First-principles data

orthorhombic Ba2Zn5O7 (Pmn21) was studied in r²SCAN (remark: without LO-TO splitting), where its highest phonon wavenumber at q = 0 (without LO–TO splitting) equals 663 cm⁻¹. Within r2SCANh, orthorhombic bismuth indate (Pna21) (remark: without LO-TO splitting) is found to have a highest phonon wavenumber at q = 0 (without LO–TO splitting) of 612 cm⁻¹. Within r²SCAN, orthorhombic Na3Ag2AuS3 (Cmcm) (remark: without LO-TO splitting) is found to have a highest phonon wavenumber at q = 0 (without LO–TO splitting) of 339 cm⁻¹. ZrSnN2 (R-3m) was studied in HSE06 (remark: without LO-TO splitting), where its highest phonon wavenumber at q = 0 (without LO–TO splitting) equals 559 cm⁻¹. ZnIn6SiAs2Se9 (P3m1) was studied in r2SCAN+rVV10 (remark: without LO-TO splitting), where its highest phonon wavenumber at q = 0 (without LO–TO splitting) equals 434 cm⁻¹. cubic Ga4GeS4 (Pa-3) was studied in HSEsol (remark: without LO-TO splitting), where its highest phonon wavenumber at q = 0 (without LO–TO splitting) equals 383 cm⁻¹. TiWO5 (P21/c) was studied in r2SCAN+U (remark: without LO-TO splitting), where its highest phonon wavenumber at q = 0 (without LO–TO splitting) equals 967 cm⁻¹. orthorhombic CdZnAs4 (F222) was studied in r2SCANh (remark: without LO-TO splitting), where its highest phonon wavenumber at q = 0 (without LO–TO splitting) equals 269 cm⁻¹. monoclinic lanthanum dititanate (P21) was studied in r2SCANh (remark: without LO-TO splitting), where its highest phonon wavenumber at q = 0 (without LO–TO splitting) equals 812 cm⁻¹. Within r2SCANh, triclinic K2CdSnTeSeS2 (P1) (remark: without LO-TO splitting) is found to have a highest phonon wavenumber at q = 0 (without LO–TO splitting) of 335 cm⁻¹. Within PBEsol+U, monoclinic Ca4FeO5 (C2/m) (remark: without LO-TO splitting) is found to have a highest phonon wavenumber at q = 0 (without LO–TO splitting) of 447 cm⁻¹. triclinic ZnMo3Se4 (P1) was studied in r2SCANh (remark: without LO-TO splitting), where its highest phonon wavenumber at q = 0 (without LO–TO splitting) equals 323 cm⁻¹. monoclinic NaCa2BiTi4O12 (Pm) was studied in r2SCANh (remark: without LO-TO splitting), where its highest phonon wavenumber at q = 0 (without LO–TO splitting) equals 856 cm⁻¹. Within r²SCAN, cubic Si28B4C31 (P-43m) (remark: without LO-TO splitting) is found to have a highest phonon wavenumber at q = 0 (without LO–TO splitting) of 1009 cm⁻¹. Within r2SCAN+U, monoclinic iron(III) tantalate (P21/c) (remark: without LO-TO splitting) is found to have a highest phonon wavenumber at q = 0 (without LO–TO splitting) of 872 cm⁻¹. monoclinic GaSI7 (Pc) was studied in HSEsol (remark: without LO-TO splitting), where its highest phonon wavenumber at q = 0 (without LO–TO splitting) equals 312 cm⁻¹.